First-principles data

| compound | case | functional | remark | A_iso(⁴⁷Ti) [MHz] | ⁴⁷Ti anisotropic hyperfine coupling b (A∥ = a + 2b) [MHz] |
|---|---|---|---|---|---|
| anatase titanium dioxide | titanium-site cobalt, charge 0, spin 1/2, about C2v symmetry, nucleus: Ti with 6 O at 1.94 to 1.96 Å, 3.74 Å from the atom with the most spin, mean of 2 alike | DD-PBE0 on HSE06 geometries | hardly checked against measurements for such a metal; a lower, rearranged state exists | -2.30 | -0.45 |